Computed values

When an ordered monolayer of the thiol C2H6S (R-SH → RS* + ½ H2, R = ethyl) on adsorbate-free Ni(111) surface (4.81 molecules per nm², 1 per cell) is calculated with rev-vdW-DF2, the avg. no. of bonds to substrate is 3 per molecule and the mean d(S_mol–Ni_surf) is 2.19 Å.
When an ordered monolayer of the thiol C6H6S (R-SH → RS* + H*, R = phenyl, H* on a surface anion) on adsorbate-free Cu$_{2}$O(111) (3.23 molecules per nm², 1 per cell) is calculated with rev-vdW-DF2 (remark: a non-stoichiometric surface may be more stable; includes a rearrangement of the surface), the avg. no. of bonds to substrate is 2 per molecule and the mean d(S_mol–Cu_surf) is 2.19 Å.
We ran rev-vdW-DF2 on an ordered monolayer of the carboxylic acid C7H6O2 (R-COOH → RCOO* + ½ H2, R = phenyl) on adsorbate-free Ru(0001) surface (4.54 molecules per nm², 2 per cell) and found that its avg. no. of bonds to substrate is 2 per molecule and its mean d(O_mol–Ru_surf) is 2.08 Å.
We ran rev-vdW-DF2 on an ordered monolayer of the carboxylic acid C13H10O2 (R-COOH → RCOO* + ½ H2, R = biphenyl-4-yl) on bare Cu(111) (4.55 molecules per nm², 2 per cell) and found that its avg. no. of bonds to substrate is 2 per molecule and its mean d(O_mol–Cu_surf) is 1.99 Å.
When an ordered monolayer of the aminosilane C11H19NSi (O-H* + R-SiMe2(NMe2) → O-SiMe2R* + HNMe2, R = benzyl) on α-cristobalite SiO$_{2}$(101) with 4.9 Q³ silanols per nm² (2.45 molecules per nm², 2 per cell) is calculated with rev-vdW-DF2, the avg. no. of bonds to substrate is 1 per molecule and the mean d(Si_mol–O_surf) is 1.69 Å.
When an ordered monolayer of the thiol C6H6S (R-SH → RS* + H*, R = phenyl, H* on a surface anion) on adsorbate-free monoclinic HfO$_{2}$(001) surface (2.53 molecules per nm², 2 per cell) is calculated with rev-vdW-DF2 (remark: includes a rearrangement of the surface), the avg. no. of bonds to substrate is 1.5 per molecule and the mean d(S_mol–Hf_surf) is 2.70 Å.
When an ordered monolayer of the phosphonic acid C2H7O3P (R-PO(OH)2 → RPO3H* + H*, R = ethyl, H* on a surface anion) on adsorbate-free monoclinic WO$_{3}$(001) surface (3.69 molecules per nm², 2 per cell) is calculated with rev-vdW-DF2 (remark: protons moved, so the layer isn't quite the equation's product), the avg. no. of bonds to substrate is 1 per molecule and the mean d(O_mol–W_surf) is 2.19 Å.
When an ordered monolayer of the amine C6H7N (R-NH2 → RNH2*, R = phenyl) on adsorbate-free Mo(110) surface (3.58 molecules per nm², 1 per cell) is calculated with rev-vdW-DF2, the avg. no. of bonds to substrate is 6 per molecule, the length of the bond between the molecule's nitrogen atom and the surface molybdenum atom is 2.22 Å and the mean d(C_mol–Mo_surf) is 2.41 Å.